Ni substitution for Si at the Σ11 (113)[1-10] symmetric tilt GB in fluorite NiSi2, substituting on the most compressed Si site, one antisite atom per 0.72 nm²; r²SCAN (remark: not checked against measurements); energy change on moving the solute from a substitutional site in bulk NiSi2 to the segregation site 0.52 eV
Cl substituting for Ni at the metastable form of the coincidence interface of Si-terminated NiSi2(111) with O-terminated α-quartz SiO2(0001), one solute atom per 0.88 nm², matched at 7:4 surface cells, rotated by 19.1°, SiO2 strained by 2.4% and 2.4%; GGA-PBEsol (remark: not checked against measurements; an idealized interface, with no sites tried inside the SiO2; the partner has distorted; the clean interface may be only metastable; a lower, rearranged form isn't counted; the solute relaxes over 1 Å off that site); minimum segregation energy over all sites, relative to a substitutional site in bulk NiSi2 (negative if bound) -4.88 eV
Ni substituting for Si at the metastable form of the coincidence interface of Si-terminated NiSi2(111) with N-terminated TiN(111), substituting for Si 1.9 Å from the interface plane, one antisite atom per 0.88 nm², matched at 7:12 surface cells, rotated by 10.9°, TiN strained by -2.8% and -2.8%; r²SCAN (remark: not checked against measurements; an idealized interface, with no sites tried inside the TiN; the clean interface may be only metastable); energy change on moving the solute from a substitutional site in bulk NiSi2 to the segregation site 0.61 eV